{"compound": "CuSnF₆", "space_group": "C2/c", "method": "r2SCAN+U", "net magnetic moment μ [μ_B/atom]": 0.00}
{"compound": "perovskite ScVO₃", "method": "r2SCAN+U", "net magnetic moment μ [μ_B/atom]": 0.00}